Calculated properties

| Compound | Case | Method | Remark | Result |
|---|---|---|---|---|
| dissociation of adsorbed HCOOH into adsorbed COOH and H on Ru(0001) with 1.3 preadsorbed ethylbenzene molecules per nm² | 1.59 nm² cell, PhEt: ethylbenzene | optB88-vdW//rev-vdW-DF2 | the same calculation in rev-vdW-DF2 missed its lab check on clean surfaces' barriers | E_TS − E_IS, with the adsorbed reactant as initial state 0.35 eV; E_TS − E(separately adsorbed products) 1.33 eV |
| reaction MoH(EtCp)* → Mo(EtCp)* + H* on Mo(110) | - | r²SCAN+rVV10//rev-vdW-DF2 | the same calculation in rev-vdW-DF2 missed its lab check | E_TS − E_IS, with the adsorbed reactant as initial state 0.55 eV |
| the reaction MoH* → Mo* + H* on Mo/N-terminated β-Mo2N(001) | - | rev-vdW-DF2 | this method missed its lab check | E_TS − E_IS, with the adsorbed reactant as initial state 0.37 eV |
| reaction Al(C2H5)3* → Al(C2H5)2* + C2H5* on Al-terminated RuAl(100) precovered with 1.9 tmm per nm² | 1.07 nm² cell, tmm: trimethylenemethane | r²SCAN+rVV10//rev-vdW-DF2 | the same calculation in rev-vdW-DF2 missed its lab check on clean surfaces' barriers; the barrier may be too high, as the path starts above the reactants' lowest state | E_TS − E_IS, with the adsorbed reactant as initial state 1.39 eV; saddle-point energy with respect to the gaseous reactant -0.52 eV; coverage-induced shift of the transition-state energy from its clean-surface value, both relative to the gas phase 0.42 eV |
| the reaction SiCl2CH3* → CH3* + SiCl2* on Si-terminated C54-TiSi2(111) | - | rev-vdW-DF2 | this method missed its lab check | E_TS − E_IS, with the adsorbed reactant as initial state 0.86 eV |
| Al(CH₃O)(CH₃)₂(ads) → Al(CH₃O)(CH₃)(ads) + CH₃(ads) on Al₃Ta(110) with Al termination | - | rev-vdW-DF2 | this method missed its lab check; only an estimate, as no saddle converged; the top lies below the separated reactants or products | E_TS − E_IS, with the adsorbed reactant as initial state 0.10 eV; saddle-point energy with respect to the gaseous reactant -1.89 eV |
| dissociation of adsorbed Al(C₂H₅)Cl₂ into adsorbed Al(C₂H₅)Cl and an adsorbed Cl atom on Al-terminated γ-TiAl(110) | - | optB88-vdW//rev-vdW-DF2 | the same calculation in rev-vdW-DF2 missed its lab check | E_TS − E_IS, with the adsorbed reactant as initial state 0.21 eV; saddle-point energy with respect to the gaseous reactant -1.60 eV |
| Rh(c-CH₂CHCHCHCHCH)* → Rh* + c-CH₂CHCHCHCHCH* on Rh(111) | - | RPBE//rev-vdW-DF2 | DFT didn't follow the whole path | E_TS − E_IS, with the adsorbed reactant as initial state 0.73 eV |
| the reaction cyclo[CH2CH2CH2CH2CH]* → cyclo[CH2CH2CH2CHCH]* + H* on Si-terminated PtSi(011) (axes b < a < c) | - | RPBE//rev-vdW-DF2 | - | E_TS − E_IS, with the adsorbed reactant as initial state 1.19 eV |
| the reaction SiCl4* → SiCl3* + Cl* on Si-terminated tetragonal MoSi2(112) precovered with 3.2 CH per nm² | 1.24 nm² cell | r²SCAN+rVV10//rev-vdW-DF2 | the same calculation in rev-vdW-DF2 missed its lab check on clean surfaces' barriers; the saddle is mainly another motion than the bond's breaking | E_TS − E_IS, with the adsorbed reactant as initial state 0.49 eV; E_TS − E(separately adsorbed products) 2.39 eV; saddle-point energy with respect to the gaseous reactant 0.00 eV; coverage-induced shift of the transition-state energy from its clean-surface value, both relative to the gas phase -0.53 eV |
| the reaction AlH(N(CH3)3)* → Al(N(CH3)3)* + H* on Ir(111) | - | optB88-vdW//rev-vdW-DF2 | the same calculation in rev-vdW-DF2 missed its lab check; a bond is so stretched that an adsorbate may be little more than its pieces | E_TS − E_IS, with the adsorbed reactant as initial state 0.16 eV |
| CH₃C(O)CHC(CH₂)O(a) → CH₃CCHC(CH₂)O(a) + O(a) on NiSi(111)-Ni/Si | - | r²SCAN+rVV10//rev-vdW-DF2 | the same calculation in rev-vdW-DF2 missed its lab check; the barrier may be far too high, as the path may not begin at the reactant's lowest pose | E_TS − E_IS, with the adsorbed reactant as initial state 0.78 eV |